According to r²SCAN, Ge2O6ScTa (Amm2) has a ΔH_f of -2.44 eV atom⁻¹. At the r2SCAN+D3(BJ) level, Ba2Bi2O2Se3 (C2/m) (remark: doubtful: it includes the strain energy of another functional's geometry) shows a ΔH_f of -1.74 eV atom⁻¹. According to MS1, SeTe3TiW (P3m1) (remark: doubtful: it includes the strain energy of another functional's geometry) has a ΔH_f of -0.40 eV atom⁻¹. At the r2SCAN+SOC level, Ge2HgSn2Te5 (Imm2) (remark: doubtful: it includes the strain energy of another functional's geometry) shows a ΔH_f of -0.10 eV atom⁻¹.